Calculated properties

Compound & System & Method & Remark & Initial-state oxygen 1s core-electron binding energy minus its mean value in the film without defects [eV] & Initial-state contribution to the O 1s binding energy shift, referenced to the same atom with no defect present [eV] \\
\hline
InGaZnO₄ in a low-density amorphous state at 5.24 g/cm³ & O atom (bonded to 2 In, 1 Ga and 1 Zn; 2.97 Å from the defect) at interstitial H (charge -1; as H on metal; nearest metals Zn at 1.7 Å, Zn at 1.8 Å, In at 3.1 Å, In at 3.4 Å and Zn at 3.7 Å) & DFT (r2SCAN) & not checked against measurements; a learned potential made the glass; the structure isn't a minimum in HSE06; usually not the lowest form at this charge; includes a lasting rearrangement of the glass; without the cell's charged background, about 0.2 eV higher per unit of positive charge; with the core hole its sign may differ & 0.16 & -0.11 \\
amorphous In-Ga oxide (In:Ga = 3:1) & O atom (bonded to 2 In and 1 Ga; 3.51 Å from the defect) at an O vacancy holding one H (charge -1; as H on metal; the missing O was bonded to 2 In and 1 Ga; nearest metals In at 2.0 Å, In at 2.0 Å, In at 3.4 Å, In at 3.4 Å and In at 3.5 Å) & DFT (r2SCAN) & not checked against measurements; a learned potential made the glass; metals trap two of the electrons, and in HSE06 such forms are almost never as stable as charge +1; without the cell's charged background, about 0.2 eV higher per unit of positive charge; with the core hole its sign may differ & -0.09 & -0.03 \\
amorphous oxide with a metal composition of In:Ga:Zn = 4:2:3 & O atom (bonded to 2 In and 2 Zn; 3.13 Å from the defect) at an O vacancy holding one H (charge +1; as H on metal; the missing O was bonded to 2 In and 1 Ga; nearest metals Ga at 1.7 Å, In at 2.2 Å, In at 2.3 Å, Zn at 2.7 Å and Zn at 3.5 Å) & DFT (r2SCAN) & not checked against measurements; a learned potential made the glass; without the cell's charged background, about 0.2 eV higher per unit of positive charge; with the core hole its sign may differ & -0.12 & 0.21 \\
amorphous indium-zinc oxide (1:3 In:Zn) & O atom (bonded to 4 Zn; 3.14 Å from the defect) at interstitial H (charge -1; as a hydroxyl; nearest metals Zn at 2.3 Å, Zn at 2.4 Å, Zn at 2.5 Å, Zn at 2.7 Å and Zn at 2.9 Å) & DFT (r2SCAN) & not checked against measurements; a learned potential made the glass; it may ionize in a larger cell; metals trap two of the electrons, and in HSE06 such forms are almost never as stable as charge +1; includes a lasting rearrangement of the glass; without the cell's charged background, about 0.2 eV higher per unit of positive charge; with the core hole its sign may differ & -0.26 & -0.08 \\